Simulation summary

The (001) surface of MnAl2 (Cmcm) (ending in MnAl2 over MnAl2) was studied in r²SCAN, where its isotropic part of the surface stress tensor (positive for tension) equals 2.0 N/m.